Computed values

Calculations on Zn substituting for Al (site 1 of 2) in ScInAl2N4 in Pmm2 (1 in 8) with DFT (PBEsol) yield a ΔE_sub of 3.75 eV.
With DFT (PBEsol), we obtain for a lead-on-arsenic substitution (Pb_As) (9-fold site) in YRu6As4 in P-6m2 (1 in 12) a ΔE_sub of 3.51 eV.
With DFT (r2SCAN), we obtain for BiAlO3 in Pcca a density of 7.064 g cm⁻³, an average distance from each atom to its closest neighbor of 1.854 Å, a unit cell dimension a of 5.337 Å, a length of lattice vector b of 5.056 Å, a c-axis lattice parameter of 9.894 Å and an average distance between Al and its 4 nearest neighbours of 1.778 Å. Experimentally, BiAlO3 (perovskite, R3c) has a density of 8.201 g/cm³ (from unit-cell volume).
With DFT (LDA), we obtain for a bromine-on-sulfur substitution (Br_S) (site 1 of 2) in Sc4SeS3 in Cmmm (1 in 12) a N(E) within ~0.4 eV of EF of 0.562 states/eV per atom.
Calculations on Nb7B6S in P-1 (close pair) with hybrid DFT (HSE06) yield a N(E) within ~0.4 eV of EF of 0.304 states/eV per atom.
Calculations on Mn3Ni2 in P4/mmm with r²SCAN+rVV10 yield a net magnetic moment μ of 2.64 Bohr magnetons per atom.
With hybrid DFT (HSE06), we obtain for a neutral Sn vacancy (site 1 of 2) in PbCdSn2Se4 in Pm (32-atom cell, from the pure elements) (remark: doubtful: it includes the strain energy of another functional's geometry) a formation enthalpy of 0.36 eV.
Calculations on a zirconium-on-yttrium substitution (Zr_Y) in Y2IrNi in Fm-3m (1 in 16) with DFT (PBEsol) yield a ΔE_sub of -0.10 eV.
With BLYP, we obtain for an indium-on-palladium substitution (In_Pd) (next to 8 Ag and 4 Pd) in Pd4Ag5 in C2/m (1 in 16) a N(E) within ~0.4 eV of EF of 0.356 states/eV per atom.
Calculations on VAu8 (110) in I4/mmm (6.2 Å film) with DFT (PBEsol) (remark: not the ground state; doubtful) yield a spin polarization ratio near the Fermi energy of 47.67 %.
With DFT (r2SCAN), we obtain for Cs4RuO4 (100) in I4/m (17.0 Å film) (remark: not the ground state) a surface energy of 0.38 J/m^2.
With r²SCAN+rVV10, we obtain for a neutral O vacancy (site 6 of 6) in LiFeO3 in P1 (30-atom cell) (remark: not the ground state) a net μ_spin per cell of 18 Bohr magnetons and a highest spin moment of any atom of 2.902 Bohr magnetons.
Calculations on Ga5As4Sb (100) in I-4 (9.1 Å film) with r²SCAN+D3(BJ)-ATM (remark: doubtful: it includes the strain energy of another functional's geometry) yield a surface energy of 1.08 J/m^2.
Calculations on AgCrTe2 (10-10) in R-3m (3.4 Å film) with DFT (r2SCAN) yield a net magnetic moment μ of 0.79 Bohr magnetons per atom.
With mBEEF, we obtain for a magnesium-on-sodium substitution (Mg_Na) in K2NaInBr4 in P2/m (1 in 4) a net μ_spin per cell of 0.997 Bohr magnetons and a highest spin moment of any atom of 0.056 Bohr magnetons.
With DFT (PBEsol), we obtain for HfAgZn (100) in P4/nmm (7.8 Å film) a N(E) within ~0.2 eV of EF of 0.839 states/eV per atom.